Calculated properties

compound & space group & case & functional & remark & ⁷³Ge isotropic HF parameter a [MHz] & ⁷³Ge axial hyperfine parameter b (defined by A∥ = a + 2b) [MHz] \\
\hline
alpha-quartz GeO2 & P3121 & P on Ge's site next to Y on Ge's site, charge +1, spin 1/2, about C1 symmetry, nucleus: Ge with 4 O at 1.73 to 1.81 Å, 1.81 Å from the atom with the most spin & r²SCAN on HSE06 geometries & a lower, rearranged state exists; the isotropic part lacks core polarization & 20.0 & 0.45 \\